compound; case; theory; remark; thermochemical threshold E_th(0 K) [eV]
gas-phase ion-pair formation e⁻ + Mo(O)Me → MoMe⁺ + O⁻ + e⁻; -; r²SCAN-D4//ωB97X-D3(BJ); not checked against measurements; 12.15
gas-phase dissociative ionization e⁻ + AlF3(OMe2) → AlF2(OMe2)⁺ + F + 2 e⁻; -; CCSD(T)//ωB97X-D3(BJ); not checked against measurements; 13.18
dissociative ionization of gaseous SiH3(NiPr2) into SiH2(NiPr2) + H⁺ + 2 e⁻ by electron impact; -; PBE0-D3(BJ)//ωB97X-D3(BJ); not checked against measurements; 17.19
gas-phase dissociative ionization e⁻ + Ir(acac)(CO)2 → Ir(CO)2 + acac⁺ (rearranged) + 2 e⁻; acac: acetylacetonato; r²SCAN-D4//ωB97X-D3(BJ); not checked against measurements; 13.12